PBEsol+DMFT run on Cu2NiSnO4 [P2/m], magnesium incorporated on the copper sublattice (Mg(Cu)) (site 1 of 2), on 1 of 8 sublattice sites finished: largest lasting moment of a d shell in the paramagnet = 1.895 μB, largest instantaneous moment of a d shell = 1.926 μB
HSE run on MgZnO2 [P-4m2], (1 0 0) face, slab thickness = 11.3 Å finished: surface energy = 1.21 J/m²
r²SCAN run on BaMgAgGa [R3m], (11-20) face, slab thickness = 4.7 Å finished: density of states within about 0.2 eV of the Fermi level = 0.702 states/eV per atom
r2SCAN-L run on SrPd3P [C2/m] finished: density of states within about 0.4 eV of the Fermi level = 0.422 states/eV per atom
DFT-LDA run on Sb10Se3 [R-3m], phosphorus incorporated on the selenium sublattice (P(Se)) (6-fold site), on 1 of 12 sublattice sites finished: density of states within about 0.4 eV of the Fermi level = 0.164 states/eV per atom
HSE run on Ca3InN3 [Cmcm], (0 0 1) face, slab thickness = 7.5 Å finished: ionization potential = 4.01 eV
GGA-PBEsol run on SrNi4O8 [R-3m], nitrogen incorporated on the nickel sublattice (N(Ni)) (site 1 of 2), 25% N doping finished: density of states within about 0.4 eV of the Fermi level = 0.418 states/eV per atom, spin polarisation near the Fermi level = 33.22 %, net spin moment of the cell = 3 μB, largest spin moment on one atom = 1.597 μB
GGA-PBEsol run on BiAlO3, (100) surface slab, roughly 8 angstroms thick, using the ordered phase's crystallographic axes finished: lattice constant a = 5.324 Å, lattice constant b = 7.545 Å, mean distance to the nearest neighbour = 1.954 Å, height between the outermost atoms = 7.443 Å
GGA-PBEsol run on Hf4Co7Ge6 [Im-3m], Pb substituting for Ge, 1 in 12 finished: density of states within about 0.4 eV of the Fermi level = 0.536 states/eV per atom
HISS run on CaZnIn4, (110) film, about 13 Å thick (on the ordered crystal's own axes), with Li for the outermost Ca finished: calculated band gap = 0.00 eV
SOGGA run on YScAl2N4 [C2/m], neutral nitrogen vacancy defect (Vac(N)) (next to 3 Al, 2 Sc and 1 Y), 32-atom supercell, referenced to the pure elements (remark: doubtful: it includes the strain energy of another functional's geometry) finished: defect formation energy = 3.64 eV
WC run on CaCu2As2 [P4/nmm], (100) surface, 6.2 Å film (remark: doubtful: it includes the strain energy of another functional's geometry) finished: surface energy = 0.97 J/m²